Computed values

the gas-phase insertion WOF4 + SiF2 → WO(SiF3)F3
functional: transition-state theory with Eckart tunneling on ωB97M-V//ωB97X-D3(BJ)
remark: this method missed its lab check on rates; overstated, as the saddle lies below the reactants; may be far slower at low pressure
log10 of the reaction probability per collision (100 °C, high-pressure limit): -5.2
log10 of the reaction probability per collision (200 °C, high-pressure limit): -5.1
log10 of the reaction probability per collision (300 °C, high-pressure limit): -5.1
log10 of the reaction probability per collision (400 °C, high-pressure limit): -5.0

the gas-phase oxidative addition RhH(PF3)3 + Si2H6 → RhH(SiH3)2(PF3)3
functional: transition-state theory with Eckart tunneling on ωB97M-V//ωB97X-D3(BJ)
remark: this method missed its lab check on rates; overstated, as the saddle lies below the reactants; may be far slower at low pressure
log10 of the reaction probability per collision (100 °C, high-pressure limit): -5.7
log10 of the reaction probability per collision (200 °C, high-pressure limit): -5.7
log10 of the reaction probability per collision (300 °C, high-pressure limit): -5.7
log10 of the reaction probability per collision (400 °C, high-pressure limit): -5.7

reaction WO2Cl2(g) + Si2Cl6(g) → WO2(SiCl3)Cl(g) + SiCl4(g)
functional: transition-state theory with Eckart tunneling on ωB97M-V//ωB97X-D3(BJ)
remark: not checked against measurements
log10 of the reaction probability per collision (100 °C, high-pressure limit): -39.2
log10 of the reaction probability per collision (200 °C, high-pressure limit): -32.3
log10 of the reaction probability per collision (300 °C, high-pressure limit): -27.8
log10 of the reaction probability per collision (400 °C, high-pressure limit): -24.6

the gas-phase protolysis BBr(OCH3)2 + CH3OH → B(OCH3)3 + HBr
functional: transition-state theory with Eckart tunneling on ωB97M-V//ωB97X-D3(BJ)
remark: this method missed its lab check on rates; overstated, as the saddle lies below the reactants
log10 of the reaction probability per collision (100 °C, high-pressure limit): -6.3
log10 of the reaction probability per collision (200 °C, high-pressure limit): -6.3
log10 of the reaction probability per collision (300 °C, high-pressure limit): -6.2
log10 of the reaction probability per collision (400 °C, high-pressure limit): -6.1

homogeneous gas reaction in which ReCl5 and SiH2Cl2 swap ligands to yield ReHCl4 and SiHCl3
functional: transition-state theory with Eckart tunneling on ωB97M-V//ωB97X-D3(BJ)
remark: not checked against measurements; strong spin-orbit coupling is left out
log10 of the reaction probability per collision (100 °C, high-pressure limit): -13.0
log10 of the reaction probability per collision (200 °C, high-pressure limit): -11.4
log10 of the reaction probability per collision (300 °C, high-pressure limit): -10.4
log10 of the reaction probability per collision (400 °C, high-pressure limit): -9.7

gas-phase protolysis Si(CH3)(N(CH3)2)(NH2)2 + NH3 → Si(N(CH3)2)(NH2)3 + CH4
functional: transition-state theory with Eckart tunneling on ωB97M-V//ωB97X-D3(BJ)
remark: this method missed its lab check on rates
log10 of the reaction probability per collision (100 °C, high-pressure limit): -30.6
log10 of the reaction probability per collision (200 °C, high-pressure limit): -25.3
log10 of the reaction probability per collision (300 °C, high-pressure limit): -21.8
log10 of the reaction probability per collision (400 °C, high-pressure limit): -19.3

gas-phase ligand exchange Ir(EtCp)(cod) + AlH3 → IrH(cod) + AlH2(EtCp), cod: 1,5-cyclooctadiene
functional: transition-state theory with Eckart tunneling on ωB97M-V//ωB97X-D3(BJ)
remark: not checked against measurements; in ωB97M-V at 300 °C it's limited by the products' separation, so only an upper bound; one step's saddle wasn't found in DFT
log10 of the reaction probability per collision (100 °C, high-pressure limit): -18.9
log10 of the reaction probability per collision (200 °C, high-pressure limit): -14.3
log10 of the reaction probability per collision (300 °C, high-pressure limit): -11.2
log10 of the reaction probability per collision (400 °C, high-pressure limit): -9.1

gas-phase conversion of HfCl4 to HfBrCl3 via protonolysis by HBr with release of HCl
functional: transition-state theory with Eckart tunneling on ωB97M-V//ωB97X-D3(BJ)
remark: this method missed its lab check on rates
log10 of the reaction probability per collision (100 °C, high-pressure limit): -7.4
log10 of the reaction probability per collision (200 °C, high-pressure limit): -6.6
log10 of the reaction probability per collision (300 °C, high-pressure limit): -6.0
log10 of the reaction probability per collision (400 °C, high-pressure limit): -5.5

gas-phase reaction Hf(N(CH3)2)3Cp + HOSiH2OSiH2OH → Hf(OSiH2OSiH2OH)(N(CH3)2)2Cp + HN(CH3)2, path: direct proton transfer from the second OH; second reactant: a molecular model of a pair of neighbouring silanols; surface modeled: silica
functional: transition-state theory with Eckart tunneling on ωB97M-V//ωB97X-D3(BJ)
remark: not checked against measurements; overstated, as the saddle lies below the reactants
log10 of the reaction probability per collision (100 °C, high-pressure limit): -2.2
log10 of the reaction probability per collision (200 °C, high-pressure limit): -3.6
log10 of the reaction probability per collision (300 °C, high-pressure limit): -4.6
log10 of the reaction probability per collision (400 °C, high-pressure limit): -5.2

the gas-phase abstraction B(CH3)3 + O → B(CH2)(CH3)2 + OH
functional: transition-state theory with Eckart tunneling on ωB97M-V//ωB97X-D3(BJ)
log10 of the reaction probability per collision (100 °C, high-pressure limit): -4.2
log10 of the reaction probability per collision (200 °C, high-pressure limit): -3.9
log10 of the reaction probability per collision (300 °C, high-pressure limit): -3.6
log10 of the reaction probability per collision (400 °C, high-pressure limit): -3.4

gas-phase conversion of BCl3 to BCl2SCH3 via protonolysis by CH3SH with release of HCl
functional: transition-state theory with Eckart tunneling on ωB97M-V//ωB97X-D3(BJ)
remark: this method missed its lab check on rates
log10 of the reaction probability per collision (100 °C, high-pressure limit): -14.2
log10 of the reaction probability per collision (200 °C, high-pressure limit): -12.3
log10 of the reaction probability per collision (300 °C, high-pressure limit): -10.9
log10 of the reaction probability per collision (400 °C, high-pressure limit): -9.9

reaction CpNi(NO)(g) + N2H4(g) → Ni(NH2NH)(NO)(g) + C5H6(g)
functional: transition-state theory with Eckart tunneling on ωB97M-V//ωB97X-D3(BJ)
remark: this method missed its lab check on rates; spin-contaminated
log10 of the reaction probability per collision (100 °C, high-pressure limit): -23.6
log10 of the reaction probability per collision (200 °C, high-pressure limit): -19.4
log10 of the reaction probability per collision (300 °C, high-pressure limit): -16.7
log10 of the reaction probability per collision (400 °C, high-pressure limit): -14.7

gas-phase conversion of TaI5 to Ta(CH3CH2O)I4 via protonolysis by CH3CH2OH with release of HI
functional: transition-state theory with Eckart tunneling on ωB97M-V//ωB97X-D3(BJ)
remark: this method missed its lab check on rates
log10 of the reaction probability per collision (100 °C, high-pressure limit): -3.9
log10 of the reaction probability per collision (200 °C, high-pressure limit): -4.3
log10 of the reaction probability per collision (300 °C, high-pressure limit): -4.5
log10 of the reaction probability per collision (400 °C, high-pressure limit): -4.6

the gas-phase silylation HfI4 + SiH2Cl2 → Hf(SiHCl2)I3 + HI
functional: transition-state theory with Eckart tunneling on ωB97M-V//ωB97X-D3(BJ)
remark: not checked against measurements
log10 of the reaction probability per collision (100 °C, high-pressure limit): -29.5
log10 of the reaction probability per collision (200 °C, high-pressure limit): -24.3
log10 of the reaction probability per collision (300 °C, high-pressure limit): -20.9
log10 of the reaction probability per collision (400 °C, high-pressure limit): -18.5

gas-phase reaction Hf(MeCp)2(CH3)2 + cyclo[OSiH2OSiH2OSiH2] → Hf(OSiH2OSiH2OSiH2(cyclo[C(CH3)CHCHCHCH]))(MeCp)(CH3)2, second reactant: a molecular model of a siloxane ring of three Si; surface modeled: silica
functional: transition-state theory with Eckart tunneling on ωB97M-V//ωB97X-D3(BJ)
remark: not checked against measurements; another of the model's groups binds in the highest saddle, which may lie too low
log10 of the reaction probability per collision (100 °C, high-pressure limit): -32.6
log10 of the reaction probability per collision (200 °C, high-pressure limit): -27.1
log10 of the reaction probability per collision (300 °C, high-pressure limit): -23.5
log10 of the reaction probability per collision (400 °C, high-pressure limit): -21.0

homogeneous gas reaction in which RuOF4 and BCl3 swap ligands to yield RuOClF3 and BCl2F
functional: transition-state theory with Eckart tunneling on ωB97M-V//ωB97X-D3(BJ)
remark: not checked against measurements; part of the path wasn't followed, so the barrier may be higher
log10 of the reaction probability per collision (100 °C, high-pressure limit): -7.8
log10 of the reaction probability per collision (200 °C, high-pressure limit): -7.2
log10 of the reaction probability per collision (300 °C, high-pressure limit): -6.8
log10 of the reaction probability per collision (400 °C, high-pressure limit): -6.5